Computed values

Task: estimate the r2SCAN+D3(BJ)-ATM result for a rhenium-on-gallium substitution in delafossite CuGaO2 (x_Re = 25%) (remark: doubtful: the moment doesn't fit the electron count, so bands are partly filled on this k-mesh).
Answer: net spin magnetic moment per cell 2.139 μ_B and largest single-site spin moment (m_max) 1.321 μ_B

Task: estimate the r²SCAN result for a vanadium-on-tungsten substitution in barium tungsten oxide Ba2WO5 (space group Pnma, No. 62) (1-in-4 replacement).
Answer: net spin magnetic moment per cell 1 μ_B and largest single-site spin moment (m_max) 0.292 μ_B

Task: estimate the GGA-PBEsol result for a neutral missing oxygen atom in calcium ruthenium oxide CaRuO4 (space group I41, No. 80) (supercell of 24 atoms).
Answer: net spin magnetic moment per cell 0.000 μ_B and largest single-site spin moment (m_max) 0.806 μ_B

Task: estimate the r²SCAN result for Au substituting for Si in zinc-blende SiGe (space group F-43m) (6.25% Au) (remark: doubtful: the moment doesn't fit the electron count, so bands are partly filled on this k-mesh).
Answer: net spin magnetic moment per cell 1.666 μ_B and largest single-site spin moment (m_max) 0.205 μ_B

Task: estimate the LDA result for a neutral missing indium atom (site 1 of 3) in indium gallium sulfide In3GaS4 (space group Pm, No. 6) (supercell of 32 atoms).
Answer: net spin magnetic moment per cell 0.999 μ_B and largest single-site spin moment (m_max) 0.525 μ_B

Task: estimate the GGA-PBEsol result for Zr substituting for In (site 2 of 2) in Zn3In2Se6 (space group R3) (1 in 6) (remark: doubtful).
Answer: net spin magnetic moment per cell 0.250 μ_B and largest single-site spin moment (m_max) 0.086 μ_B

Q: What does r²SCAN give for a neutral missing chlorine atom in Pd2OCl2 (space group I41/amd, No. 141) (supercell of 30 atoms)?
A: The net spin magnetic moment per cell is 1 μ_B and the largest single-site spin moment (m_max) is 0.231 μ_B.

Q: What does vdW-DF2 give for S substituting for Sb in Al4As3Sb (space group I212121) (1 in 4) (remark: doubtful)?
A: The net spin magnetic moment per cell is 0.181 μ_B and the largest single-site spin moment (m_max) is 0.010 μ_B.

Q: What does GGA-PBEsol give for a rhenium-on-germanium substitution in GeS2 (space group I-42d, No. 122) (1-in-10 replacement)?
A: The net spin magnetic moment per cell is 1 μ_B and the largest single-site spin moment (m_max) is 0.496 μ_B.

Q: What does LDA give for a bismuth-on-selenium substitution (site 3 of 3) in MoSSe (space group P3m1, No. 156) (1-in-12 replacement) (remark: doubtful)?
A: The net spin magnetic moment per cell is 0.237 μ_B and the largest single-site spin moment (m_max) is 0.044 μ_B.

Q: What does AM05 give for Pb substituting for Mg in Mg2C (space group Fm-3m) (1 in 32) (remark: doubtful)?
A: The net spin magnetic moment per cell is 0.216 μ_B and the largest single-site spin moment (m_max) is 0.020 μ_B.

Q: What does GGA-PBEsol give for W substituting for Sr (5-fold site) in Sr5O4 (space group I4/m) (1 in 20) (remark: doubtful: the moment doesn't fit the electron count, so bands are partly filled on this k-mesh)?
A: The net spin magnetic moment per cell is 1.63 μ_B and the largest single-site spin moment (m_max) is 1.059 μ_B.

Q: What does WC give for a zinc-on-vanadium substitution in zircon-type LaVO4 (1-in-6 replacement)?
A: The net spin magnetic moment per cell is 3 μ_B and the largest single-site spin moment (m_max) is 0.606 μ_B.

Task: estimate the optPBE-vdW result for a neutral Li interstitial in double perovskite Ba2MoNiO6 (space group Fm-3m) (40-atom cell) (remark: not the ground state).
Answer: net spin magnetic moment per cell 7.001 μ_B and largest single-site spin moment (m_max) 1.441 μ_B

Task: estimate the HSE06 result for a bismuth-on-manganese substitution in calcium manganese oxide Ca2MnO3 (space group P-3m1, No. 164) (1-in-4 replacement) (remark: doubtful).
Answer: net spin magnetic moment per cell 14.02 μ_B

Task: estimate the r2SCAN+D3(BJ) result for a neutral platinum antisite on the titanium site in TiPtSTe3 (space group P3m1, No. 156) (supercell of 24 atoms) (remark: doubtful).
Answer: net spin magnetic moment per cell 0.544 μ_B